First-principles data

With r²SCAN, we obtain for C substituting for Si at the Σ5 (310)[001] symmetric tilt grain boundary in fluorite NiSi2 (substituting for Si 0.2 Å from the boundary plane, one solute atom per 0.92 nm²) (remark: not checked against measurements; the solute relaxes over 1 Å off that site) a segregation energy from a substitutional site in bulk NiSi2 (negative if bound) of -1.05 eV.